DFT results

Formula  Space group  System  Functional  Formation enthalpy [eV]
CuNiV₂  P4/mmm  neutral Cu on the Ni site (Cu_Ni), 36-atom cell, from the pure elements  r2SCAN  0.58